DFT results

Calculations on an O atom (neighbours In at 2.11 Å (which has 5 O), In at 2.20 Å (5 O), In at 2.21 Å (5 O), In at 2.30 Å (4 O); 2.7 Å from the defect) at an O vacancy (charge 0; the missing O was bonded to 4 In; nearest metals In at 1.5 Å, In at 1.9 Å, In at 2.4 Å, In at 2.6 Å and In at 3.7 Å) in amorphous In-Ga-Zn oxide (In:Ga:Zn = 10:1:1) (1 eV broadening, energy scale calibrated to ZnO's measured peak) with r2SCAN with a full core hole (remark: not checked against measurements; a learned potential made the glass; includes a lasting rearrangement of the glass) yield a cross section at the 1st of 2 maxima in the O K-edge NEXAFS spectrum of 1.07 Mb and a cross section at the 2nd of 2 maxima in the O K-edge NEXAFS of 0.72 Mb.

Calculations on an O atom (neighbours Ga at 1.82 Å (which has 5 O), Ga at 2.07 Å (6 O), In at 2.08 Å (5 O)) in amorphous In-Ga oxide (In:Ga = 1:5) (defect-free, quenched sample 1, 1 eV broadening, energy scale calibrated to ZnO's measured peak) with LAK with a full core hole on r2SCAN geometries (remark: not checked against measurements; a learned potential made the glass) yield a cross section at the 1st of 2 maxima in the O K-edge NEXAFS spectrum of 0.78 Mb and a cross section at the 2nd of 2 maxima in the O K-edge NEXAFS of 1.12 Mb.

With r2SCAN with a full core hole, we obtain for an O atom (of a hydroxyl; neighbours Zn at 2.00 Å (which has 4 O), In at 2.18 Å (6 O), In at 2.26 Å (6 O); H at 1.011 Å; 1.01 Å from the defect) at interstitial H (charge +1; as a hydroxyl; nearest metals Zn at 2.3 Å, In at 2.6 Å, In at 2.7 Å, In at 2.8 Å and In at 2.8 Å) in amorphous indium zinc oxide with an atomic In:Zn ratio of 2:1 (1 eV smearing, energy calibration from the experimental ZnO peak position) (remark: not checked against measurements; a learned potential made the glass) a cross section at the 1st of 2 maxima in the O K-edge NEXAFS spectrum of 0.83 Mb and a cross section at the 2nd of 2 maxima in the O K-edge NEXAFS of 1.27 Mb.

With r2SCAN with a full core hole, we obtain for an O atom (of a hydroxyl; neighbours Ga at 1.87 Å (which has 5 O), Zn at 2.05 Å (4 O); H at 1.022 Å; 1.02 Å from the defect) at interstitial H (charge +1; as a hydroxyl; nearest metals Ga at 2.4 Å, Ga at 2.5 Å, Zn at 2.6 Å, Zn at 2.7 Å and Ga at 2.9 Å) in amorphous In-Ga-Zn oxide (In:Ga:Zn = 1:3:6) (1 eV broadening, energy scale calibrated to ZnO's measured peak) (remark: not checked against measurements; a learned potential made the glass) a cross section at the 1st of 3 maxima in the O K-edge NEXAFS spectrum of 0.72 Mb, a cross section at the 2nd of 3 maxima in the O K-edge NEXAFS of 0.71 Mb and a photoabsorption cross-section σ at the 3rd of 3 O K-edge peaks of 1.51 Mb.

Calculations on an O atom (neighbours Zn at 1.94 Å (which has 4 O), Zn at 2.05 Å (5 O), In at 2.18 Å (5 O), In at 2.24 Å (6 O)) in amorphous indium zinc oxide with an atomic In:Zn ratio of 1:2 (quenched, defect-free, sample ID 5, 1 eV broadening applied, energy calibrant: measured ZnO peak) with r2SCAN with half a core hole (remark: not checked against measurements; a learned potential made the glass) yield a cross section at the 1st of 2 maxima in the O K-edge NEXAFS spectrum of 0.98 Mb and a cross section at the 2nd of 2 maxima in the O K-edge NEXAFS of 1.21 Mb.

With r2SCAN with half a core hole, we obtain for an O atom (neighbours Ga at 1.95 Å (which has 4 O), In at 2.16 Å (5 O), In at 2.25 Å (5 O), In at 2.34 Å (6 O)) in amorphous InGaZnO4 cooled from the melt at 3 K/ps (quenched, defect-free, sample ID 7, 1 eV broadening applied, energy calibrant: measured ZnO peak) (remark: not checked against measurements; a learned potential made the glass) a cross section at the 1st of 2 maxima in the O K-edge NEXAFS spectrum of 1.35 Mb and a cross section at the 2nd of 2 maxima in the O K-edge NEXAFS of 0.86 Mb.

With r2SCAN with half a core hole, we obtain for an O atom (neighbours Ga at 1.92 Å (which has 5 O), Zn at 1.93 Å (4 O), Zn at 1.95 Å (4 O), Zn at 2.39 Å (5 O)) in amorphous Ga-Zn oxide (Ga:Zn = 1:2) (defect-free, quenched sample 1, 1 eV broadening, energy scale calibrated to ZnO's measured peak) (remark: not checked against measurements; a learned potential made the glass) a cross section at the 1st of 3 maxima in the O K-edge NEXAFS spectrum of 1.17 Mb, a cross section at the 2nd of 3 maxima in the O K-edge NEXAFS of 0.64 Mb and a photoabsorption cross-section σ at the 3rd of 3 O K-edge peaks of 0.51 Mb.

With r2SCAN with a full core hole, we obtain for an O atom (neighbours Zn at 1.99 Å (which has 4 O), In at 2.12 Å (5 O), In at 2.21 Å (5 O), In at 2.25 Å (6 O)) in amorphous In-Ga-Zn oxide (In:Ga:Zn = 2:2:1) (defect-free, quenched sample 5, 1 eV broadening, energy scale calibrated to ZnO's measured peak) (remark: not checked against measurements; a learned potential made the glass) a cross section at the 1st of 3 maxima in the O K-edge NEXAFS spectrum of 0.98 Mb, a cross section at the 2nd of 3 maxima in the O K-edge NEXAFS of 1.22 Mb and a photoabsorption cross-section σ at the 3rd of 3 O K-edge peaks of 0.51 Mb.

With r2SCAN with a full core hole, we obtain for an O atom (neighbours Zn at 1.84 Å (which has 4 O), Zn at 1.85 Å (4 O), Zn at 1.94 Å (4 O)) in amorphous gallium zinc oxide with an atomic Ga:Zn ratio of 1:1 (quenched, defect-free, sample ID 1, 1 eV broadening applied, energy calibrant: measured ZnO peak) (remark: not checked against measurements; a learned potential made the glass) a cross section at the 1st of 4 maxima in the O K-edge NEXAFS spectrum of 0.91 Mb, a cross section at the 2nd of 4 maxima in the O K-edge NEXAFS of 0.84 Mb, a photoabsorption cross-section σ at the 3rd of 4 O K-edge peaks of 0.39 Mb and an absolute height of the 4th of 4 oxygen K-edge XAS peaks of 0.41 Mb.

With LAK with a full core hole on r2SCAN geometries, we obtain for an O atom (neighbours Zn at 1.94 Å (which has 4 O), Zn at 1.99 Å (4 O), Zn at 2.06 Å (4 O), Zn at 2.07 Å (4 O); 3.94 Å from the defect) at an O vacancy (charge 0; the missing O was bonded to 4 Zn; nearest metals Zn at 1.2 Å, Zn at 1.5 Å, Zn at 2.6 Å, Zn at 3.0 Å and Zn at 3.0 Å) in amorphous indium zinc oxide with an atomic In:Zn ratio of 1:3 (1 eV smearing, energy calibration from the experimental ZnO peak position) (remark: not checked against measurements; a learned potential made the glass; it may ionize in a larger cell; includes a lasting rearrangement of the glass) a cross section at the 1st of 3 maxima in the O K-edge NEXAFS spectrum of 0.93 Mb, a cross section at the 2nd of 3 maxima in the O K-edge NEXAFS of 0.56 Mb and a photoabsorption cross-section σ at the 3rd of 3 O K-edge peaks of 0.40 Mb.

With LAK with a full core hole on r2SCAN geometries, we obtain for an O atom (neighbours Ga at 1.84 Å (which has 4 O), Ga at 2.05 Å (5 O), In at 2.21 Å (6 O), In at 2.43 Å (6 O); 2.68 Å from the defect) at an O vacancy (charge 0; the missing O was bonded to 1 In and 2 Ga; nearest metals Ga at 1.5 Å, In at 2.1 Å, Ga at 2.1 Å, In at 3.0 Å and In at 3.5 Å) in amorphous indium gallium oxide with an atomic In:Ga ratio of 2:1 (1 eV smearing, energy calibration from the experimental ZnO peak position) (remark: not checked against measurements; a learned potential made the glass) a cross section at the 1st of 2 maxima in the O K-edge NEXAFS spectrum of 1.15 Mb and a cross section at the 2nd of 2 maxima in the O K-edge NEXAFS of 0.65 Mb.

With LAK with a full core hole on r2SCAN geometries, we obtain for an O atom (neighbours Ga at 1.84 Å (which has 4 O), Ga at 1.96 Å (5 O), In at 2.11 Å (5 O)) in a-InGaZnO (In:Ga:Zn = 1:4:1) (quenched, defect-free, sample ID 3, 1 eV broadening applied, energy calibrant: measured ZnO peak) (remark: not checked against measurements; a learned potential made the glass) a cross section at the 1st of 2 maxima in the O K-edge NEXAFS spectrum of 0.93 Mb and a cross section at the 2nd of 2 maxima in the O K-edge NEXAFS of 1.01 Mb.

Calculations on an O atom (neighbours Ga at 1.83 Å (which has 4 O), In at 2.19 Å (5 O), In at 2.21 Å (6 O), In at 2.58 Å (6 O)) in a-InGaZnO (In:Ga:Zn = 2:1:1) (quenched, defect-free, sample ID 5, 1 eV broadening applied, energy calibrant: measured ZnO peak) with LAK with a full core hole on r2SCAN geometries (remark: not checked against measurements; a learned potential made the glass) yield a cross section at the 1st of 3 maxima in the O K-edge NEXAFS spectrum of 0.99 Mb, a cross section at the 2nd of 3 maxima in the O K-edge NEXAFS of 0.98 Mb and a photoabsorption cross-section σ at the 3rd of 3 O K-edge peaks of 0.40 Mb.

Calculations on an O atom (neighbours Zn at 1.92 Å (which has 4 O), Zn at 2.01 Å (5 O), In at 2.03 Å (6 O), In at 2.54 Å (5 O)) in a-InGaZnO (In:Ga:Zn = 2:1:3) (quenched, defect-free, sample ID 4, 1 eV broadening applied, energy calibrant: measured ZnO peak) with r2SCAN with a full core hole (remark: not checked against measurements; a learned potential made the glass) yield a cross section at the 1st of 2 maxima in the O K-edge NEXAFS spectrum of 0.96 Mb and a cross section at the 2nd of 2 maxima in the O K-edge NEXAFS of 0.83 Mb.

Calculations on an O atom (of a hydroxyl; neighbours Ga at 1.88 Å (which has 4 O), Ga at 1.94 Å (5 O); H at 0.976 Å; 0.98 Å from the defect) at interstitial H (charge +1; as a hydroxyl; nearest metals Ga at 2.5 Å, Ga at 2.5 Å, Ga at 2.8 Å, Ga at 2.9 Å and Ga at 3.2 Å) in amorphous Ga2O3 (1 eV broadening, energy scale calibrated to ZnO's measured peak) with r2SCAN with a full core hole (remark: not checked against measurements; a learned potential made the glass; includes a lasting rearrangement of the glass) yield a cross section at the 1st of 2 maxima in the O K-edge NEXAFS spectrum of 1.38 Mb and a cross section at the 2nd of 2 maxima in the O K-edge NEXAFS of 1.29 Mb.

Calculations on an O atom (neighbours Zn at 1.91 Å (which has 4 O), In at 2.09 Å (5 O), In at 2.11 Å (5 O); 2.46 Å from the defect) at an O vacancy (charge 0; the missing O was bonded to 2 In and 1 Ga; nearest metals Ga at 1.5 Å, In at 1.7 Å, In at 2.5 Å, Ga at 2.8 Å and Zn at 3.1 Å) in amorphous In-Ga-Zn oxide (In:Ga:Zn = 2:3:1) (1 eV broadening, energy scale calibrated to ZnO's measured peak) with r2SCAN with a full core hole (remark: not checked against measurements; a learned potential made the glass) yield a cross section at the 1st of 5 maxima in the O K-edge NEXAFS spectrum of 1.10 Mb, a cross section at the 2nd of 5 maxima in the O K-edge NEXAFS of 0.66 Mb, a photoabsorption cross-section σ at the 3rd of 5 O K-edge peaks of 0.52 Mb, an absolute height of the 4th of 5 oxygen K-edge XAS peaks of 0.41 Mb and an absolute height of the 5th of 5 oxygen K-edge XAS peaks of 0.50 Mb.

Calculations on an O atom (of a hydroxyl; neighbours Zn at 1.99 Å (which has 4 O), Zn at 2.04 Å (4 O), Zn at 2.07 Å (5 O); H at 0.999 Å; 1.0 Å from the defect) at interstitial H (charge +1; as a hydroxyl; nearest metals Zn at 2.3 Å, Zn at 2.4 Å, Zn at 2.6 Å, Zn at 2.7 Å and Zn at 2.8 Å) in amorphous In-Zn oxide (In:Zn = 1:5) (1 eV broadening, energy scale calibrated to ZnO's measured peak) with r2SCAN with a full core hole (remark: not checked against measurements; a learned potential made the glass; includes a lasting rearrangement of the glass) yield a cross section at the 1st of 4 maxima in the O K-edge NEXAFS spectrum of 0.87 Mb, a cross section at the 2nd of 4 maxima in the O K-edge NEXAFS of 1.33 Mb, a photoabsorption cross-section σ at the 3rd of 4 O K-edge peaks of 0.71 Mb and an absolute height of the 4th of 4 oxygen K-edge XAS peaks of 0.46 Mb.

Calculations on an O atom (of a hydroxyl; neighbours Ga at 2.05 Å (which has 5 O), In at 2.20 Å (6 O), In at 2.47 Å (5 O); H at 1.000 Å; 1.0 Å from the defect) at interstitial H (charge +1; as a hydroxyl; nearest metals Ga at 2.4 Å, In at 2.6 Å, In at 2.7 Å, In at 2.9 Å and In at 3.1 Å) in amorphous In-Ga oxide (In:Ga = 3:1) (1 eV broadening, energy scale calibrated to ZnO's measured peak) with r2SCAN with a full core hole (remark: not checked against measurements; a learned potential made the glass) yield a cross section at the 1st of 2 maxima in the O K-edge NEXAFS spectrum of 0.86 Mb and a cross section at the 2nd of 2 maxima in the O K-edge NEXAFS of 1.42 Mb.